{"formula": "GeSiO4", "sg": "C2221", "case": "N substituting for O (site 1 of 2), 6.25% N", "xc": "mBJ", "remark": "doubtful", "computed widest DOS gap near the Fermi level E_F [eV]": 5.067}
{"formula": "PtZrSn2S4Se4", "case": "point defect Sn_Se⁰ (next to 2 Sn and 1 Zr) in a sheet, periodic cell with 36 atoms", "xc": "r2SCAN+rVV10", "computed widest DOS gap near the Fermi level E_F [eV]": 0.591, "computed energy gap between occupied and unoccupied states [eV]": 0.000}
{"formula": "B2AsSb", "sg": "R3m", "case": "P substituting for As, 1 in 16", "xc": "PBEsol", "computed widest DOS gap near the Fermi level E_F [eV]": 0.567, "computed energy gap between occupied and unoccupied states [eV]": 0.567}
{"formula": "AsP", "case": "freestanding sheet", "xc": "PBE", "computed widest DOS gap near the Fermi level E_F [eV]": 0.582, "computed energy gap between occupied and unoccupied states [eV]": 0.582}
{"formula": "Sr2NCl", "sg": "R-3m", "xc": "LAK", "computed widest DOS gap near the Fermi level E_F [eV]": 2.277, "computed energy gap between occupied and unoccupied states [eV]": 2.277}
{"formula": "In2SeS", "case": "point defect Sb_Se in a sheet, -1.2% in-plane biaxial strain, 25% Sb doping", "xc": "PBEsol", "computed widest DOS gap near the Fermi level E_F [eV]": 0.980, "computed energy gap between occupied and unoccupied states [eV]": 0.000}
{"formula": "anatase HfO2", "sg": "I41/amd", "case": "neutral Hf vacancy, 30-atom cell", "xc": "r2SCAN", "computed widest DOS gap near the Fermi level E_F [eV]": 3.707, "computed energy gap between occupied and unoccupied states [eV]": 0.996, "lab value": "undoped HfO2 (phase not stated): band gap 5.9 eV"}
{"formula": "zincblende ZnTe", "case": "B-on-Zn substitution, 1/16 substitution", "xc": "r2SCAN", "computed widest DOS gap near the Fermi level E_F [eV]": 1.468, "computed energy gap between occupied and unoccupied states [eV]": 0.000, "lab value": "undoped ZnTe (F-43m): band gap 2.2 eV (approximate)"}